First-principles data

[PBEsol] monoclinic Lu2AlNbO7 in Cm, monoclinic, -0.8% (001) biaxial strain: energy relative to the unstrained structure = 1.270 meV/atom, direction-averaged in-plane stress σ_ip (positive for tension) = -1.628 GPa
[SevenNet-l3i5 (machine-learned potential)] orthorhombic CsUTiTe5 in Pmma, orthorhombic, +1.6% (001) biaxial strain: energy relative to the unstrained structure = 1.836 meV/atom, direction-averaged in-plane stress σ_ip (positive for tension) = 0.506 GPa
[MACE-MPA-0 (machine-learned potential)] tetragonal EuSrTi2O6 in I-42m, tetragonal, +1.5% (001) biaxial strain: energy relative to the unstrained structure = 4.976 meV/atom, direction-averaged in-plane stress σ_ip (positive for tension) = 4.281 GPa
[LDA] orthorhombic GaSCl in Amm2, orthorhombic, +1.5% (001) biaxial strain (remark: doubtful: it relaxed to a cell whose proportions differ from the given one's by over 8%): energy relative to the unstrained structure = 2.245 meV/atom, direction-averaged in-plane stress σ_ip (positive for tension) = 1.223 GPa
[r2SCAN] tetragonal Zr5Ru4In in P4/mmm, tetragonal, uniaxial strain ε = +1.2% along [100]: energy relative to the unstrained structure = 2.054 meV/atom, uniaxial tensile stress (negative in compression) = 2.929 GPa
[PET-OMAD-S (machine-learned potential)] rhombohedral Y5N in R-3m, rhombohedral, uniaxial strain ε = -2.25% along [1-100]: energy relative to the unstrained structure = 3.777 meV/atom, uniaxial tensile stress (negative in compression) = -2.083 GPa
[PBEsol] rhombohedral Tl3AsS3 in R3m, rhombohedral, -0.8% (0001) biaxial strain: energy relative to the unstrained structure = 0.396 meV/atom, direction-averaged in-plane stress σ_ip (positive for tension) = -0.286 GPa
[r2SCAN] 3R-LaCuO2, +1.5% (11-20) biaxial strain: energy relative to the unstrained structure = 4.871 meV/atom, direction-averaged in-plane stress σ_ip (positive for tension) = 2.842 GPa
[optB88-vdW] orthorhombic MgHg2ZnTe4 in Pmm2, orthorhombic, uniaxial strain ε = -1% along [001]: energy relative to the unstrained structure = 0.223 meV/atom, uniaxial tensile stress (negative in compression) = -0.203 GPa
[MACE-MPA-0 (machine-learned potential)] orthorhombic CdZn2STe2 in C222, orthorhombic, +2% biaxial (001) strain at constant perpendicular cell length: energy relative to the unstrained structure = 6.261 meV/atom, direction-averaged in-plane stress σ_ip (positive for tension) = 1.900 GPa
[PBEsol] α-disodium carbonate, -1.5% (0001) biaxial strain: energy relative to the unstrained structure = 2.263 meV/atom, direction-averaged in-plane stress σ_ip (positive for tension) = -2.023 GPa
[CHGNet 0.3.0 (machine-learned potential)] TaNO in C2/m, +0.75% shear strain between [100] and [010]: energy relative to the unstrained structure = 0.076 meV/atom, shearing stress = 0.245 GPa